gallium nitride, (Fe_Ga–P_N) defect complex, charge -1, spin 2, about Cs symmetry
functional: r²SCAN on HSE06 geometries
total iron spin population: 3.42 electrons
total gallium spin population: 0.11 electrons
total nitrogen spin population: 0.39 electrons
total phosphorus spin population: 0.08 electrons

monoclinic gallium oxide, (Fe_Ga–Hf_Ga) defect complex, charge +1, spin 5/2, on the Ga site with 6 O at a mean 2.00 Å and the Ga site with 6 O at a mean 2.00 Å, about C1 symmetry
functional: PBEsol on HSE06 geometries
total iron spin population: 4.05 electrons
total gallium spin population: 0.06 electrons
total hafnium spin population: 0.01 electrons
total oxygen spin population: 0.89 electrons